Simulation summary

Crystal & Symmetry & System & Theory & Remark & Result \\
\hline
oxidative addition of H$_2$S to Ir(acac)(CO) to form IrH(acac)(SH)(CO) in the gas phase & - & acac: acetylacetonate & ωB97X-D3(BJ) & - & Hirshfeld charge of Ir in the first reactant 0.11 e; r(S-H) for the reacting bond of reactant 2 1.34 Å; BO_Mayer(S–H) of the reacting bond in reactant 2 0.99; Hirshfeld atomic charge q(S) in the second reactant -0.13 e \\
Co transport along the coincidence interface of Cu(111) with β-Si$_3$N$_4$(0001) & - & lattices matched 9:1 by surface cells, in-plane rotation 0°, Si$_3$N$_4$ lattice strained to fit by -0.3% and -0.3% & RPBE & the same calculation in r2SCAN missed its lab check; an idealized interface & energy of substitutional Co above the most favourable Co configuration there 0.00 eV; excess energy of the Co_Cu–V_Cu defect complex over the most favorable Co state there 0.65 eV; ΔE$_{int}$ for Co (interstitial or interstitialcy, relative to the most stable Co state there) 0.29 eV \\
Ni at the Σ11 symmetric tilt grain boundary of bcc Mo with boundary plane (332) and tilt axis [1-10] & - & Mo substitutional site, 0.7 Å off the boundary plane, 1 solute/0.93 nm² & DFT (r2SCAN) & this method missed its lab check & impurity segregation energy with respect to the substitutional position in bulk Mo (negative = attractive) -1.54 eV \\
CaAg$_2$ & Imma & - & r2SCAN with spin–orbit coupling & not checked against measurements & EPC constant λ 0.192; λ$_{tr}$ along the a axis 0.171; λ$_{tr}$ (∥ b) 0.203; transport electron-phonon coupling constant λ$_{tr}$ along c 0.177; Allen-Dynes logarithmic average phonon frequency 9.00 meV \\
parallel GaSe homobilayer undergoing a sliding-induced stacking transition from AbbA BccB to AbbA CaaC & - & under a normal load of 8 GPa, stacking sequence read from the bottom, uppercase = anion & DFT-LDA & not checked against measurements & 2D elastic stiffness constant C$_{11}$ of the monolayer 80.8 N/m; 2D elastic stiffness constant C$_{12}$ of the monolayer 19.1 N/m \\
6-atom Bi cluster on the β-Si$_3$N$_4$(10-10) surface with NH$_2$ and NH groups at 4.5 and 4.5 per nm², respectively & - & lowest-energy structure found, unreacted with the surface & r2SCAN+rVV10 & this method missed its lab check & per-atom dissociation energy of the supported cluster into isolated adatoms 1.78 eV; adatom detachment energy (one atom, final state an isolated adatom) 2.19 eV; cluster binding energy per atom with respect to atoms in vacuum (> 0 if bound) 2.10 eV; ΔE of fission into supported clusters of size 4 and 2 0.93 eV; ΔE of fission into supported clusters of size 3 and 3 1.54 eV \\
amorphous indium-gallium oxide (2:1 In:Ga) & - & O atom (bonded to 3 In and 1 Ga; to 2 In and 1 Ga without the defect; 2.21 Å from the defect) at interstitial H (charge -1; as H on metal; nearest metals Ga at 1.8 Å, In at 1.9 Å, Ga at 2.5 Å, Ga at 2.9 Å and Ga at 3.1 Å) & LAK on r2SCAN geometries & such values missed their lab check; a learned potential made the glass; usually not the lowest form at this charge & C_Q(¹⁷O) -2.18 MHz \\
a single Al adatom at a B step (with a triangular microfacet) of Rh(111) & - & - & transition-state theory on PBEsol & the same calculation in r2SCAN+rVV10 missed its lab check on barriers & hop-over (roll-over) step-descent rate per path at 25 °C 390 s⁻¹; hop-over (roll-over) step-descent rate per path at 100 °C 40000 s⁻¹; hop-over (roll-over) step-descent rate per path at 250 °C 8e+06 s⁻¹; hop-over (roll-over) step-descent rate per path at 400 °C 1.5e+08 s⁻¹ \\
orthorhombic PZO & - & Co in an interstitial position, best-case growth conditions for incorporation, μ_Co = 0 eV with the elemental standard state as zero & r2SCAN with HSE06 band edges & a lower state may be missing; not checked against measurements & formation energy at the VBM for charge state +4 -4.68 eV; formation energy at the VBM for charge state +3 -4.15 eV; formation energy at the VBM for charge state +2 -2.78 eV; formation energy at the VBM for charge state +1 -0.56 eV; formation energy at the VBM for charge state 0 2.46 eV; formation energy at the VBM for charge state -1 5.67 eV \\
diffusion of the Al self-interstitial along the coincidence interface of Al3Sc(111) with Ru(0001) & - & matched at 3:13 surface cells, rotated by 16.1°, Ru strained by 2.7% and 2.7% & DFT (PBEsol) & the same calculation in r2SCAN missed its lab check; an idealized interface; may depend on the cell's width; metastable, as the host can rebuild around the defect & point-defect segregation energy from bulk Al$_3$Sc (negative if exothermic) -1.65 eV \\
the reaction Mo(N(CH3)2)2* + H* → Mo(N(CH3)2)* + HN(CH3)2* on Mo/Si-terminated tetragonal MoSi2(110) & - & - & harmonic transition-state theory on r2SCAN+rVV10//rev-vdW-DF2 & the same calculation in rev-vdW-DF2 missed its lab check on barriers; the saddle is only one stage's, and another may be higher; DFT didn't follow the whole path & log10 of the site-normalized forward rate constant in s⁻¹ at unit coverages, 200 °C -1.4; log10 of the site-normalized forward rate constant in s⁻¹ at unit coverages, 300 °C 1.1; log10 of the site-normalized forward rate constant in s⁻¹ at unit coverages, 400 °C 2.9; log10 k$_b$ (s⁻¹ per site, unit coverages) at 300 °C 7.4 \\
zircon-type ZrSiO$_4$ & - & La-Y pair (La$_{\mathrm{Zr}}$–Y$_{\mathrm{Zr}}$), charge 0, spin 1, about C1 symmetry, nucleus: O with 1 Si at 1.65 Å and 2 Zr at 2.18 to 2.30 Å, 2.27 Å from the atom with the most spin & PBEsol on HSE06 geometries & the defect's images may have set the spin's place & isotropic part of the ¹⁷O hyperfine tensor -15.8 MHz; uniaxial hyperfine constant b of the oxygen-17 nucleus (A∥ = a + 2b) -22.4 MHz; oxygen-17 quadrupole coupling constant (QCC) 3.10 MHz; integrated spin magnetization in the atom's Voronoi volume 0.282 electrons \\
clean Si-Co-Si trilayer-terminated CoSi$_2$(111) & - & Co atom (bonded to 4 C and Co, and to Si of the surface) of intact adsorbed Co2(CO)8, 0.91 nm⁻² coverage & RPBE ΔSCF on r2SCAN+rVV10 geometries & its lab check passed, but had no case like this; at best metastable, as a reacted form is lower; less sure for a transition metal in a compound & ΔBE(Co 2p3/2) vs. the substrate peak 1.74 eV \\
amorphous multicomponent oxide with In, Ga and Zn cations in a mole ratio of 2:2:1 & - & O atom (of a hydroxyl; neighbours Ga at 2.08 Å (which has 5 O), In at 2.23 Å (6 O), In at 2.33 Å (5 O); H at 0.973 Å; 0.97 Å from the defect) at interstitial H (charge +1; as a hydroxyl; nearest metals Ga at 2.5 Å, In at 2.7 Å, Ga at 2.8 Å, Zn at 2.8 Å and In at 2.9 Å) & LAK with a full core hole on r2SCAN geometries & such values missed their lab check; a learned potential made the glass & O K-edge NEXAFS onset shift referenced to the same atom without the defect 1.89 eV; ΔE$_{centroid}$ (O K-edge XAS, relative to the same atom without the defect) 0.76 eV \\
Ru$_2$Al$_3$ & I4/mmm & vacancy-mediated migration of W, replacing aluminum, with an aluminum-site vacancy as its partner & DFT (r2SCAN) & not checked against measurements; activation energies built on it missed their lab check & barrier to migration parallel to the (001) plane 1.73 eV; upper-bound activation energy for migration in three dimensions 4.10 eV; E$_{saddle}$,max (solute hops) − E$_{min}$ (solute–vacancy pair) 1.73 eV \\
gas-phase reaction Ru(C2H5)Cp(CO)2 + SiF(OH)(OSiH3)2 → Ru(OSiF(OSiH3)2)Cp(CO)2 + C2H6 & - & second reactant: a molecular model of a silanol beside a fluoride; surface modeled: silica & transition-state theory with Eckart tunneling on ωB97M-V//ωB97X-D3(BJ) & not checked against measurements; one step's saddle wasn't found in DFT & log10 P$_{rxn}$ (per collision, T = 100 °C, high-pressure limit) -23.0; log10 P$_{rxn}$ (per collision, T = 200 °C, high-pressure limit) -19.8; log10 P$_{rxn}$ (per collision, T = 300 °C, high-pressure limit) -17.7; log10 P$_{rxn}$ (per collision, T = 400 °C, high-pressure limit) -16.2 \\
bare amorphous Al2O3 & - & C atom (bonded to 3 H, and to Al of the surface) of intact adsorbed GaMe3, coverage 0.90 per nm² & HSE06 ΔSCF on r2SCAN+rVV10 geometries & not checked against measurements; one small patch, and a learned potential made the glass; partly dissociated, with a bond stretched by over 18%; at best metastable, as a reacted form is lower & C 1s core-electron binding energy shift (ΔCEBE) from C attached to 3 H and one Ga in gaseous Me3Ga 0.15 eV \\
stepped silicon (001)-(2×1) surface, nonrebonded SB edge structure, all other surface sites capped by H & - & reaction BH2* + H* → BH* + H2(g) (elimination from an adsorbed fragment; the group's H leaves with the other site's H) at two neighbouring atoms of a step's edge (Si-BH2 and Si-H), 4.73 nm² supercell & HSE06-D3(BJ)//r2SCAN+rVV10 & not checked against measurements; a spin crossing wasn't calculated; other bonds change too; the path's product lies well above the lowest & reverse barrier from the adsorbed products 0.22 eV \\
TiN & Fm-3m & A step (close-packed, with a square microfacet) on the Ti-ended (111) surface, unreconstructed, one layer high, from the vicinal (335) surface with terraces 9.5 Å wide, second lowest-energy edge termination in PBEsol at midway chemical potentials, whose least coordinated atom is Ti with 3 neighbours, with 0.33 more N atoms per period than the crystal and its terraces would have & r2SCAN+rVV10 on rescaled PBEsol geometries & this method missed its lab check; run without spin, though a magnetic state lies lower; the unreconstructed terrace may be unstable against steps & step formation energy per period at chemical potentials midway between the elemental limits -435 meV; E$_{step}$ per unit length (μ midway between the pure-element limits) -145.2 meV/Å; titanium-rich step-edge formation energy per repeat (μ_Ti at its pure-element value) 247 meV; nitrogen-rich step-edge formation energy per repeat (μ_N at its pure-element value) -1117 meV \\
Si/Ti-terminated Ti$_5$Si$_3$(0001) with one Si atom 2.6 Å below the surface replaced by Rh & - & - & rev-vdW-DF2 & - & h_Rh above the clean-surface top atomic plane -2.52 Å; Rh displacement from the ideal lattice site 0.12 Å; shortest d(Rh–Ti) 2.49 Å; shortest d(Rh–Si) 2.72 Å; Bader charge of the rhodium atom -1.76 e; largest atomic displacement in the host lattice 0.25 Å \\
rhombohedral LaAlO3 & R-3c & vacancy of La, net spin 1 μB at charge -2 and 0 μB at charge -3 & HISS + one-dimensional multiphonon theory with HSE06 coupling & from an extrapolated curve; near or past the s-wave limit, so it only shows fast capture; such values missed their lab check badly, and real capture can be far faster & σ$_p$(T = 300 K) for direct multiphonon capture of a hole at a defect of charge -3 7.8e-13 cm² \\
amorphous multicomponent oxide with In, Ga and Zn cations in a mole ratio of 1:4:1 & - & Ga atom (bonded to 4 O; to 5 O without the defect; 2.22 Å from the defect) at interstitial H (charge -1; as H on metal; nearest metals In at 1.8 Å, Ga at 2.2 Å, Ga at 2.5 Å, Ga at 2.7 Å and In at 2.8 Å) & DFT (r2SCAN) & not checked against measurements; a learned potential made the glass; usually not the lowest form at this charge; includes a lasting rearrangement of the glass; without the cell's charged background, about 0.2 eV higher per unit of positive charge; with the core hole its sign may differ & ΔE$_B$(Ga 1s, initial state) with respect to the pristine-film Ga average 0.26 eV; initial-state gallium 1s core-electron binding energy minus that of the same atom without the defect 0.33 eV \\
GaAl7N8 & Cm & Sc on Al's site, an ordered alloy, on the 2a site with 4 N neighbours at a mean 1.90 Å, with the pure elements as reservoirs & r2SCAN with HSE06 band edges & not checked against measurements & E$_{form}$ (E$_F$ at midgap) 0.12 eV; favoured charge state with the Fermi energy at the middle of the band gap 0.00 e \\
O interstitial in 2:1:1 (In:Ga:Zn) amorphous In-Ga-Zn oxide & - & site hosting a peroxide (O₂²⁻) unit at defect charge 0, one O lying 2.12 and 2.22 Å from two In, the other 2.01 Å from Zn and 2.16 Å from In, electron chemical potential at the CBM, ½O$_2$ reference state & DFT (r2SCAN) & a learned potential made the glass; not checked against measurements, and a related check on crystals missed; one site in one model & defect formation energy, q = -2 0.01 eV \\
hafnia & Pca2$_1$ & N-Ta pair (N$_{\mathrm{O}}$–Ta$_{\mathrm{Hf}}$), defect charge +1, O site with CN = 3, C1 point symmetry & RPBE at r2SCAN's lattice & - & N-Ta bond distance at the defect site 1.992 Å \\
bilayer of ZrSSe (S-Zr-Se from the bottom) sliding from AbC AbC to AbC BcA stacking & - & site letters run upward through the stack, cations lowercase and anions uppercase & optB86b-vdW & not checked against measurements & in-plane lattice parameter a constrained to the monolayer value 3.708 Å; change in the potential step ΔV = V(vacuum above) − V(vacuum below) -55.2 mV; switchable 2D polarization (half the absolute change in out-of-plane dipole moment per unit area) 0.244 pC/m \\
ferroelectric strontium bismuth tantalate & - & Co in an interstitial position, best-case growth conditions for incorporation, μ_Co = -0.24 eV with the elemental standard state as zero & r2SCAN with HSE06 band edges & a lower state may be missing; an unsure finite-size correction; not checked against measurements & formation energy at the VBM for charge state +5 -7.49 eV \\
reaction Ti(N(CH3)2)2Cl2* → Ti(N(CH3)2)2Cl* + Cl* on Al-terminated Al3Ti(110) precovered with 8.6 C per nm² & - & supercell area of 1.4 nm² & harmonic transition-state theory on r2SCAN+rVV10//rev-vdW-DF2 & the same calculation in rev-vdW-DF2 missed its lab check on clean surfaces' barriers; the surface itself rearranges; the layer rearranges into a lower form than its reference; it may split as it lands; the layer has a lower arrangement that the search missed; the barrier may be too high, as the path starts above the reactants' lowest state; counts from the reactant's rearranged layer; may include a further rebuilding of the surface; the barrier may be too low, as DFT didn't follow the whole path & log10 of the forward rate constant in s⁻¹ at 200 °C 8.5; log10 of the forward rate constant in s⁻¹ at 300 °C 9.3; log10 of the forward rate constant in s⁻¹ at 400 °C 9.9 \\
clean Cu$_2$O(111) & - & surface Cu atom (bonded to O, and to N of the adsorbate; 0.5 Å below the adsorbate-free surface's top heavy atom) beside intact adsorbed pyridine, 0.81 nm⁻² coverage & r2SCAN+rVV10 & another termination may be more stable; the surface is metastable, as it has a lower form; includes a rearrangement of the slab & copper–oxygen bond length 1.84 Å; d(Cu–N_ads) 1.88 Å \\
HCOOH* → HCOO* + H* step on the (0001) facet of Ru precovered with 0.6 p-cymene per nm² & - & 1.59 nm² cell, cymene: p-cymene & optB88-vdW//rev-vdW-DF2 & not checked against measurements & reaction energy for separately adsorbed reactants and products -1.10 eV \\
amorphous multicomponent oxide with In, Ga and Zn cations in a mole ratio of 1:1:4 & - & O atom (of a hydroxyl; neighbours Zn at 1.97 Å (which has 5 O), Zn at 2.07 Å (5 O), Zn at 2.09 Å (5 O); H at 0.970 Å; 0.97 Å from the defect) at interstitial H (charge +1; as a hydroxyl; nearest metals Zn at 2.4 Å, Zn at 2.4 Å, Zn at 2.5 Å, Zn at 2.7 Å and In at 2.7 Å), convolved with a 1 eV broadening function, energies calibrated on the observed peak of ZnO & LAK with a full core hole on r2SCAN geometries & such values missed their lab check; a learned potential made the glass & O K-edge onset energy (σ = 0.25 Mb) 533.54 eV; center of mass of the O K-edge XAS spectrum between 528 and 548 eV 539.64 eV; O K-edge XANES peak energy (peak 1 of 3) 535.5 eV; O K-edge NEXAFS peak energy (2nd peak out of 3) 538.3 eV; oxygen K-edge NEXAFS peak position (3rd peak out of 3) 543.7 eV \\
amorphous Ga-Zn oxide (Ga:Zn = 1:2) & - & Zn atom (bonded to 4 O; 3.58 Å from the defect) at an O vacancy holding one H (charge +1; as H on metal; the missing O was bonded to 1 Ga and 2 Zn; nearest metals Ga at 1.8 Å, Zn at 1.9 Å, Zn at 2.4 Å, Zn at 3.3 Å and Zn at 3.4 Å) & DFT (r2SCAN) & not checked against measurements; a learned potential made the glass; without the cell's charged background, about 0.2 eV higher per unit of positive charge; with the core hole its sign may differ & ΔE$_B$(Zn 1s, initial state) with respect to the pristine-film Zn average -0.09 eV; initial-state zinc 1s core-electron binding energy minus that of the same atom without the defect 0.08 eV \\